DFT results

conversion of aqueous [Co(H2O)6]²⁺ to [Co(C5HF6O2)(H2O)4]⁺ with uptake of one C5HF6O2⁻ and loss of 2 H2O, ligand, in any protonation state: hexafluoroacetylacetonate by r2SCAN-D4/SMD//B3LYP-D4 with 12 explicit outer waters (remark: the same calculation in ωB97M-V/SMD missed its lab check; the method's mean absolute error on like measurements is 2.9 log units) => log₁₀ K_bind (25 °C) 7.4
aqueous complexation of [Pd(C2H8N2)(H2O)2]²⁺ by C2H8N2 yielding [Pd(C2H8N2)2]²⁺ + 2 H2O, ligand, in any protonation state: ethylenediamine by ωB97M-V/SMD//B3LYP-D4 with 12 explicit outer waters (remark: this method missed its lab check; the method's mean absolute error on like measurements is 2.5 log units; a structure keeps a stray imaginary mode) => log₁₀ K_bind (25 °C) 19.1, standard-state reaction Gibbs free energy (25 °C) -108.7 kJ/mol
the aqueous equilibrium [Ce(C2H5NO2)(OH)(H2O)5]³⁺ + C2H4NO2⁻ ⇌ [Ce(C2H5NO2)2(OH)2(H2O)4]²⁺, ligand, in any protonation state: glycinate by ωB97M-V/SMD//B3LYP-D4 with no outer waters (remark: this method missed its lab check; the method's mean absolute error on like measurements is 9.3 log units) => log₁₀ K_bind (25 °C) 13.3, standard-state reaction Gibbs free energy (25 °C) -76.1 kJ/mol
complexation reaction [Au(C3H3O4)(OH)(H2O)2]⁺ + C3H2O4²⁻ → [Au(C3H2O4)2]⁻ + 3 H2O in water, ligand, in any protonation state: malonate by LC-ωPBE-D3(BJ)/SMD//B3LYP-D4 with no outer waters (remark: the same calculation in ωB97M-V/SMD missed its lab check; the method's mean absolute error on like measurements is 10.4 log units) => log₁₀ K_bind (25 °C) 29.9
aqueous-phase reaction of [Pb(CH2N5)(H2O)4]⁺ with CH2N5⁻ giving [Pb(CH2N5)2(H2O)3] + H2O, ligand, in any protonation state: 5-aminotetrazolate by ωB97M-V/SMD//B3LYP-D4 with 12 explicit outer waters (remark: this method missed its lab check; the method's mean absolute error on like measurements is 2.5 log units) => log₁₀ K_bind (25 °C) 1.5, standard-state reaction Gibbs free energy (25 °C) -8.5 kJ/mol
formation of [Mn(H3SiO4)(H2O)5]²⁺ from [Mn(H2O)6]³⁺ and H3SiO4⁻ in aqueous solution with release of H2O, ligand, in any protonation state: silicate by ωB97M-V/SMD//B3LYP-D4 with no outer waters (remark: this method missed its lab check; the method's mean absolute error on like measurements is 9.3 log units) => log₁₀ K_bind (25 °C) 26.6, standard-state reaction Gibbs free energy (25 °C) -151.6 kJ/mol
aqueous-phase reaction of [Sn(C2H4O2)(OH)(H2O)2]⁺ with C2H3O2⁻ giving [Sn(C2H3O2)2(H2O)2] + H2O, ligand, in any protonation state: acetate by r2SCAN-D4/SMD//B3LYP-D4 with no outer waters (remark: the same calculation in ωB97M-V/SMD missed its lab check; the method's mean absolute error on like measurements is 10.1 log units) => log₁₀ K_bind (25 °C) 9.1
the aqueous equilibrium [Co(H2O)6]²⁺ + C6H12NO4⁻ ⇌ [Co(C6H12NO4)(H2O)2]⁺ + 4 H2O, ligand, in any protonation state: bicinate by PBE0-D3(BJ)/SMD//B3LYP-D4 with 12 explicit outer waters (remark: the same calculation in ωB97M-V/SMD missed its lab check; the method's mean absolute error on like measurements is 3.3 log units) => log₁₀ K_bind (25 °C) 13.5
conversion of aqueous [Al(C2H4NO2)(H2O)4]²⁺ to [Al(C2H4NO2)2(H2O)2]⁺ with uptake of one C2H4NO2⁻ and loss of 2 H2O, ligand, in any protonation state: glycinate by ωB97M-V/SMD//B3LYP-D4 with no outer waters (remark: this method missed its lab check; the method's mean absolute error on like measurements is 9.3 log units) => log₁₀ K_bind (25 °C) 17.4, standard-state reaction Gibbs free energy (25 °C) -99.1 kJ/mol
the aqueous equilibrium [Co(H2O)6]³⁺ + C5H7O2⁻ ⇌ [Co(C5H7O2)(H2O)4]²⁺ + 2 H2O, ligand, in any protonation state: acetylacetonate by ωB97M-V/SMD//B3LYP-D4 with 12 explicit outer waters (remark: this method missed its lab check; the method's mean absolute error on like measurements is 2.5 log units) => log₁₀ K_bind (25 °C) 18.3, standard-state reaction Gibbs free energy (25 °C) -104.3 kJ/mol
the aqueous equilibrium [Co(C3H4N2)(H2O)5]³⁺ + C3H4N2 ⇌ [Co(C3H4N2)2(H2O)4]³⁺ + H2O, ligand, in any protonation state: imidazole by PBE0-D3(BJ)/SMD//B3LYP-D4 with 12 explicit outer waters (remark: the same calculation in ωB97M-V/SMD missed its lab check; the method's mean absolute error on like measurements is 3.3 log units; a species may have a lower form) => log₁₀ K_bind (25 °C) 3.0
the aqueous equilibrium [Y(SO4)(H2O)7]⁺ + SO4²⁻ ⇌ [Y(SO4)2(H2O)7]⁻, ligand, in any protonation state: sulfate by LC-ωPBE-D3(BJ)/SMD//B3LYP-D4 with no outer waters (remark: the same calculation in ωB97M-V/SMD missed its lab check; the method's mean absolute error on like measurements is 10.4 log units) => log₁₀ K_bind (25 °C) 4.4
complexation equilibrium [Co(H2O)6]²⁺ + C4H5NO4²⁻ ⇌ [Co(C4H5NO4)(H2O)3] + 3 H2O in water, ligand, in any protonation state: L-aspartate by r2SCAN-D4/SMD//B3LYP-D4 with 12 explicit outer waters (remark: the same calculation in ωB97M-V/SMD missed its lab check; the method's mean absolute error on like measurements is 2.9 log units) => log₁₀ K_bind (25 °C) 15.3
aqueous complex-formation reaction Ni(C5H7O2)(H2O)4⁺ + C5H7O2⁻ = Ni(C5H7O2)2(H2O)2⁰ + 2 H2O, ligand, in any protonation state: acetylacetonate by r2SCAN-D4/SMD//B3LYP-D4 with 12 explicit outer waters (remark: the same calculation in ωB97M-V/SMD missed its lab check; the method's mean absolute error on like measurements is 2.9 log units) => log₁₀ K_bind (25 °C) 8.3
the aqueous equilibrium [Ce(SO4)(H2O)7]²⁺ + SO4²⁻ ⇌ [Ce(SO4)2(H2O)5] + 2 H2O, ligand, in any protonation state: sulfate by ωB97M-V/C-PCM//B3LYP-D4 with no outer waters (remark: the same calculation in ωB97M-V/SMD missed its lab check) => log₁₀ K_bind (25 °C) 27.9
reaction [VO(H2O)5]²⁺ + NO3⁻ ⇌ [VO(NO3)(H2O)4]⁺ + H2O in aqueous solution, ligand, in any protonation state: nitrate by ωB97M-V/SMD//B3LYP-D4 with no outer waters (remark: this method missed its lab check; the method's mean absolute error on like measurements is 9.3 log units) => log₁₀ K_bind (25 °C) 2.9, standard-state reaction Gibbs free energy (25 °C) -16.6 kJ/mol
[Y(H2O)8]³⁺ + C10H12N2O8⁴⁻ ⇌ [Y(C10H12N2O8)(H2O)2]⁻ + 6 H2O (aq), ligand, in any protonation state: ethylenediaminetetraacetate by PBE0-D3(BJ)/SMD//B3LYP-D4 with 12 explicit outer waters (remark: the same calculation in ωB97M-V/SMD missed its lab check; the method's mean absolute error on like measurements is 3.3 log units) => log₁₀ K_bind (25 °C) 38.7
formation of [Rh(C2H3O2)(H2O)5]²⁺ from [Rh(H2O)6]³⁺ and C2H3O2⁻ in aqueous solution with release of H2O, ligand, in any protonation state: acetate by r2SCAN-D4/SMD//B3LYP-D4 with 12 explicit outer waters (remark: the same calculation in ωB97M-V/SMD missed its lab check; the method's mean absolute error on like measurements is 2.9 log units) => log₁₀ K_bind (25 °C) 5.9
the aqueous equilibrium [Hg(C2H8N2)(H2O)4]²⁺ + C2H8N2 ⇌ [Hg(C2H8N2)2]²⁺ + 4 H2O, ligand, in any protonation state: ethylenediamine by ωB97M-V/SMD//B3LYP-D4 with 12 explicit outer waters (remark: this method missed its lab check; the method's mean absolute error on like measurements is 2.5 log units; a structure keeps a stray imaginary mode) => log₁₀ K_bind (25 °C) 11.7, standard-state reaction Gibbs free energy (25 °C) -66.8 kJ/mol
complexation equilibrium [Ca(H2O)9]²⁺ + SO4²⁻ ⇌ [Ca(SO4)(H2O)7] + 2 H2O in water, ligand, in any protonation state: sulfate by ωB97M-V/SMD//B3LYP-D4 with no outer waters (remark: this method missed its lab check; the method's mean absolute error on like measurements is 9.3 log units) => log₁₀ K_bind (25 °C) 9.7, standard-state reaction Gibbs free energy (25 °C) -55.2 kJ/mol
ligand-exchange reaction [Cu(H2O)4]⁺ + C6H18N4 → [Cu(C6H18N4)]⁺ + 4 H2O in aqueous solution, ligand, in any protonation state: triethylenetetramine by ωB97M-V/SMD//B3LYP-D4 with 12 explicit outer waters (remark: this method missed its lab check; the method's mean absolute error on like measurements is 2.5 log units) => log₁₀ K_bind (25 °C) 14.4, standard-state reaction Gibbs free energy (25 °C) -82.5 kJ/mol
formation of [Ce(C2H3O3)(H2O)7]²⁺ from [Ce(H2O)8]³⁺ and C2H3O3⁻ in aqueous solution with release of H2O, ligand, in any protonation state: glycolate by r2SCAN-D4/SMD//B3LYP-D4 with no outer waters (remark: the same calculation in ωB97M-V/SMD missed its lab check; the method's mean absolute error on like measurements is 10.1 log units; Ce's f orbital was held fixed, which can move it by several kJ/mol) => log₁₀ K_bind (25 °C) 6.0
conversion of aqueous [Bi(H3SiO4)(H2O)7]²⁺ to [Bi(H3SiO4)2(H2O)3]⁺ with uptake of one H3SiO4⁻ and loss of 4 H2O, ligand, in any protonation state: silicate by ωB97M-V/SMD//B3LYP-D4 with 12 explicit outer waters (remark: this method missed its lab check; the method's mean absolute error on like measurements is 2.5 log units; a structure keeps a stray imaginary mode) => log₁₀ K_bind (25 °C) 10.2, standard-state reaction Gibbs free energy (25 °C) -58.4 kJ/mol
aqueous-phase reaction of [Pt(CH3N5)(OH)(H2O)2]⁺ with CH2N5⁻ giving [Pt(CH2N5)2(H2O)2] + H2O, ligand, in any protonation state: 5-aminotetrazolate by PBE0-D3(BJ)/SMD//B3LYP-D4 with no outer waters (remark: the same calculation in ωB97M-V/SMD missed its lab check; the method's mean absolute error on like measurements is 10.0 log units) => log₁₀ K_bind (25 °C) 14.7